DFT results

Crystal	Symmetry	Case	Method	Remark	Result
hexagonal La2O3	P-3m1	Al on La's site	DFT-r2SCAN	-	unpaired electron count at charge +2 0.0; unpaired electron count at charge 0 0.0; unpaired electron count at charge -1 1; m_loc(Al), q = -1, PAW-sphere projection 0.00 μB
tausonite (SrTiO3)	-	iridium replacing strontium	DFT-r2SCAN	the spin is unsure	unpaired electron count at charge +5 0.0; unpaired electron count at charge +3 0.0; unpaired electron count at charge +2 1; unpaired electron count at charge +1 0.0; unpaired electron count at charge -1 0.0; m_loc(Ir), q = +2, PAW-sphere projection 0.66 μB